Calculated properties

With DFT-r2SCAN, we obtain for NdMg₂Ni₉ in R3̄m (remark: 4f levels left out) a calculated band gap of 0.0 eV.